Computed values

a-InGaZnO4 (low density, 4.75 g/cc), O atom (bonded to 1 In and 3 Ga; to 1 In and 2 Ga without the defect; 2.81 Å from the defect) at an O vacancy holding one H (charge -1; as H on metal; the missing O was bonded to 2 In, 1 Ga and 1 Zn; nearest metals Zn at 2.1 Å, Ga at 2.2 Å, In at 2.6 Å, Ga at 3.2 Å and In at 3.2 Å); DFT (r2SCAN) (remark: such values missed their lab check; a learned potential made the glass; it may ionize in a larger cell; metals trap two of the electrons, and in HSE06 such forms are almost never as stable as charge +1; includes a lasting rearrangement of the glass); ¹⁷O QCC (C_Q): 2.60 MHz; electric field gradient asymmetry parameter: 0.63
a-In-Ga-O (cation ratio In:Ga = 1:5), O atom (bonded to 3 Ga; 2.45 Å from the defect) at an O vacancy (charge 0; the missing O was bonded to 2 In and 2 Ga; nearest metals In at 2.0 Å, In at 2.0 Å, Ga at 2.1 Å, Ga at 2.5 Å and Ga at 3.1 Å); LAK on r2SCAN geometries (remark: such values missed their lab check; a learned potential made the glass); ¹⁷O QCC (C_Q): 6.07 MHz
amorphous Ga-Zn oxide (Ga:Zn = 1:1), O atom (bonded to 2 Ga and 1 Zn; 2.32 Å from the defect) at an O vacancy (charge +2; the missing O was bonded to 2 Ga and 1 Zn; nearest metals Ga at 1.9 Å, Ga at 2.0 Å, Zn at 2.2 Å, Zn at 3.1 Å and Ga at 3.2 Å); DFT (r2SCAN) (remark: such values missed their lab check; a learned potential made the glass; the sign means little, as η is near 1); ¹⁷O QCC (C_Q): 5.20 MHz; electric field gradient asymmetry parameter: 0.96
a-In-Zn-O (cation ratio In:Zn = 1:5), O atom (bonded to 1 In and 3 Zn at 1.96 to 2.24 Å), quenched sample no. 1, free of defects; LAK on r2SCAN geometries (remark: such values missed their lab check; a learned potential made the glass); ¹⁷O QCC (C_Q): -1.64 MHz
amorphous In-Ga-Zn oxide (In:Ga:Zn = 3:1:1), O atom (neighbours Ga at 1.86 Å (which has 4 O), Zn at 1.96 Å (3 O), Zn at 2.08 Å (4 O), In at 2.16 Å (5 O); 2.44 Å from the defect) at an O vacancy holding two H (charge 0; as two H on metals; the missing O was bonded to 2 In and 2 Zn; nearest metals Zn at 1.9 Å, In at 2.2 Å, Zn at 2.5 Å, In at 2.5 Å and Zn at 3.0 Å); DFT (r2SCAN) (remark: such values missed their lab check; a learned potential made the glass); ¹⁷O QCC (C_Q): 2.74 MHz; electric field gradient asymmetry parameter: 0.20
a-In-Ga-O (cation ratio In:Ga = 2:1), O atom (bonded to 2 In and 2 Ga; 3.89 Å from the defect) at interstitial H (charge -1; as a hydroxyl; nearest metals Ga at 2.3 Å, In at 2.6 Å, Ga at 2.7 Å, In at 3.0 Å and Ga at 3.5 Å); LAK on r2SCAN geometries (remark: such values missed their lab check; a learned potential made the glass; it may ionize in a larger cell; metals trap two of the electrons, and in HSE06 such forms are almost never as stable as charge +1; includes a lasting rearrangement of the glass); ¹⁷O QCC (C_Q): 4.03 MHz
amorphous In-Ga-Zn oxide (In:Ga:Zn = 3:1:2), O atom (bonded to 2 Ga and 1 Zn; 2.32 Å from the defect) at interstitial H (charge -1; as a hydroxyl; nearest metals In at 2.7 Å, In at 2.8 Å, In at 2.8 Å, Ga at 2.9 Å and Zn at 3.3 Å); HSE06 on r2SCAN geometries (remark: such values missed their lab check; a learned potential made the glass; it may ionize in a larger cell; metals trap two of the electrons, and in HSE06 such forms are almost never as stable as charge +1); ¹⁷O QCC (C_Q): 4.81 MHz
amorphous Ga2O3 (a-Ga2O3), O atom (bonded to 3 Ga; 3.70 Å from the defect) at an O vacancy holding two H (charge +2; as one H on metal and a hydroxyl; the missing O was bonded to 3 Ga; nearest metals Ga at 1.8 Å, Ga at 1.9 Å, Ga at 2.4 Å, Ga at 3.1 Å and Ga at 3.5 Å); HSE06 on r2SCAN geometries (remark: such values missed their lab check; a learned potential made the glass); ¹⁷O QCC (C_Q): 5.12 MHz
amorphous In-Ga oxide (In:Ga = 3:1), O atom (bonded to 4 In; 3.74 Å from the defect) at an O vacancy holding two H (charge 0; as two H on metals; the missing O was bonded to 3 In; nearest metals In at 1.9 Å, In at 2.1 Å, In at 2.1 Å, In at 3.7 Å and In at 3.7 Å); DFT (r2SCAN) (remark: such values missed their lab check; a learned potential made the glass); ¹⁷O QCC (C_Q): -1.71 MHz; electric field gradient asymmetry parameter: 0.74
amorphous 4:1:1 indium-gallium-zinc oxide, O atom (bonded to 3 In and 1 Zn at 1.96 to 2.20 Å), quenched sample no. 4, free of defects; DFT (r2SCAN) (remark: such values missed their lab check; a learned potential made the glass); ¹⁷O QCC (C_Q): -1.65 MHz; electric field gradient asymmetry parameter: 0.83
amorphous 5:1:3 indium-gallium-zinc oxide, O atom (bonded to 2 In and 2 Zn at 1.95 to 2.40 Å), quenched sample no. 4, free of defects; HSE06 on r2SCAN geometries (remark: such values missed their lab check; a learned potential made the glass); ¹⁷O QCC (C_Q): 2.63 MHz
amorphous 1:3:2 indium-gallium-zinc oxide, O atom (bonded to 2 In and 1 Zn; 2.74 Å from the defect) at an O vacancy holding two H (charge 0; as two H on metals; the missing O was bonded to 2 Ga and 1 Zn; nearest metals Ga at 1.7 Å, Zn at 2.0 Å, Ga at 2.0 Å, Ga at 3.1 Å and In at 3.4 Å); LAK on r2SCAN geometries (remark: such values missed their lab check; a learned potential made the glass); ¹⁷O QCC (C_Q): -1.74 MHz
amorphous In-Ga-Zn oxide (In:Ga:Zn = 1:1:2), O atom (bonded to 1 In, 1 Ga and 1 Zn; 3.50 Å from the defect) at an O vacancy (charge +2; the missing O was bonded to 2 In and 2 Zn; nearest metals Zn at 2.1 Å, In at 2.1 Å, In at 2.5 Å, Zn at 2.7 Å and Zn at 3.3 Å); DFT (r2SCAN) (remark: such values missed their lab check; a learned potential made the glass); ¹⁷O QCC (C_Q): 4.90 MHz; electric field gradient asymmetry parameter: 0.64
amorphous 1:1:4 indium-gallium-zinc oxide, O atom (of a hydroxyl; neighbours Ga at 1.90 Å (which has 4 O), Zn at 2.04 Å (4 O); H at 0.981 Å; 0.98 Å from the defect) at interstitial H (charge +1; as a hydroxyl; nearest metals Ga at 2.4 Å, Zn at 2.6 Å, In at 2.6 Å, Ga at 3.1 Å and Ga at 3.5 Å); DFT (r2SCAN) (remark: such values missed their lab check; a learned potential made the glass); ¹⁷O QCC (C_Q): -5.50 MHz; electric field gradient asymmetry parameter: 0.82
amorphous 10:1:1 indium-gallium-zinc oxide, O atom (bonded to 4 In; 3.59 Å from the defect) at an O vacancy (charge +2; the missing O was bonded to 3 In; nearest metals In at 2.3 Å, In at 2.3 Å, In at 2.5 Å, In at 3.1 Å and In at 3.2 Å); HSE06 on r2SCAN geometries (remark: such values missed their lab check; a learned potential made the glass; the sign means little, as η is near 1); ¹⁷O QCC (C_Q): 1.31 MHz
amorphous In-Ga-Zn oxide (In:Ga:Zn = 3:2:1), O atom (bonded to 1 In, 1 Ga and 1 Zn; 2.70 Å from the defect) at an O vacancy holding one H (charge -1; as H on metal; the missing O was bonded to 2 In and 2 Ga; nearest metals Ga at 2.0 Å, In at 2.1 Å, In at 2.2 Å, Ga at 2.2 Å and In at 3.5 Å); DFT (r2SCAN) (remark: such values missed their lab check; a learned potential made the glass; metals trap two of the electrons, and in HSE06 such forms are almost never as stable as charge +1); ¹⁷O QCC (C_Q): 4.04 MHz; electric field gradient asymmetry parameter: 0.78
a-In-Zn-O (cation ratio In:Zn = 1:1), O atom (bonded to 2 In and 2 Zn at 2.01 to 2.21 Å), quenched sample no. 4, free of defects; DFT (r2SCAN) (remark: such values missed their lab check; a learned potential made the glass); ¹⁷O QCC (C_Q): -1.07 MHz; electric field gradient asymmetry parameter: 0.77
amorphous In-Zn oxide (In:Zn = 5:1), O atom (bonded to 3 In and 1 Zn; 3.20 Å from the defect) at an O vacancy holding two H (charge +2; as one H on metal and a hydroxyl; the missing O was bonded to 4 In and 1 Zn; nearest metals Zn at 2.0 Å, In at 2.3 Å, In at 2.6 Å, In at 2.7 Å and In at 2.8 Å); LAK on r2SCAN geometries (remark: such values missed their lab check; a learned potential made the glass); ¹⁷O QCC (C_Q): -2.89 MHz
amorphous 1:3:6 indium-gallium-zinc oxide, O atom (bonded to 1 In and 3 Zn at 2.01 to 2.23 Å), quenched sample no. 2, free of defects; HSE06 on r2SCAN geometries (remark: such values missed their lab check; a learned potential made the glass); ¹⁷O QCC (C_Q): -2.70 MHz
a-In-Zn-O (cation ratio In:Zn = 1:3), O atom (bonded to 4 Zn; to 3 Zn without the defect; 2.55 Å from the defect) at an O vacancy holding one H (charge -1; as H on metal; the missing O was bonded to 1 In and 3 Zn; nearest metals Zn at 1.5 Å, Zn at 1.8 Å, In at 2.0 Å, Zn at 2.5 Å and Zn at 3.1 Å); LAK on r2SCAN geometries (remark: such values missed their lab check; a learned potential made the glass; it may ionize in a larger cell; metals trap two of the electrons, and in HSE06 such forms are almost never as stable as charge +1); ¹⁷O QCC (C_Q): 3.67 MHz
amorphous 5:1:6 indium-gallium-zinc oxide, O atom (bonded to 2 In and 2 Zn; 3.16 Å from the defect) at an O vacancy (charge +2; the missing O was bonded to 3 In and 1 Zn; nearest metals In at 2.4 Å, In at 2.5 Å, Zn at 2.7 Å, In at 2.9 Å and Zn at 3.1 Å); LAK on r2SCAN geometries (remark: such values missed their lab check; a learned potential made the glass); ¹⁷O QCC (C_Q): -2.93 MHz
amorphous 2:2:1 indium-gallium-zinc oxide, O atom (bonded to 2 Ga and 1 Zn; 3.84 Å from the defect) at interstitial H (charge +1; as a hydroxyl; nearest metals Ga at 2.4 Å, In at 2.6 Å, In at 2.7 Å, In at 3.0 Å and Ga at 3.3 Å); HSE06 on r2SCAN geometries (remark: such values missed their lab check; a learned potential made the glass; includes a lasting rearrangement of the glass); ¹⁷O QCC (C_Q): 5.65 MHz
amorphous 2:1:2 indium-gallium-zinc oxide, O atom (bonded to 2 In and 2 Zn; 2.80 Å from the defect) (the lower in coupling of 2 such) at an O vacancy (charge +2; the missing O was bonded to 1 Ga and 3 Zn; nearest metals Ga at 1.8 Å, Zn at 2.0 Å, Zn at 2.2 Å, Zn at 2.7 Å and In at 3.6 Å); DFT (r2SCAN) (remark: such values missed their lab check; a learned potential made the glass); ¹⁷O QCC (C_Q): 1.40 MHz; electric field gradient asymmetry parameter: 0.22
a-Ga-Zn-O (cation ratio Ga:Zn = 1:2), O atom (bonded to 1 Ga and 3 Zn at 1.84 to 2.20 Å), quenched sample no. 1, free of defects; HSE06 on r2SCAN geometries (remark: such values missed their lab check; a learned potential made the glass; the sign means little, as η is near 1); ¹⁷O QCC (C_Q): -3.50 MHz